Computed values

Bi2MgO4 in P4_2/mbc, #135; r²SCAN; average volume per atom 16.1 Å^3/atom
Zr2MoIr in Fm-3m; r²SCAN; average volume per atom 17.9 Å^3/atom